(benzene)(1,3-cyclohexadiene)ruthenium adsorbed on Ru(0001), with a quarter layer of O in hcp hollows (2×2), coverage 0.99 per nm², intact / r2SCAN+rVV10 (remark: partly dissociated, with a bond stretched by over 18%; at best metastable, as a reacted form is lower in r2SCAN+rVV10) / shortest Ru(ads)–Ru(surf) bond: 2.56 angstrom / min. d(Ru–O), adsorbate Ru to surface O: 2.38 angstrom / largest change in Ru–C bond distance upon adsorption: 2.768 angstrom / largest change in C–H bond distance upon adsorption: 0.094 angstrom / largest change in carbon-carbon bond length on adsorption: -0.031 angstrom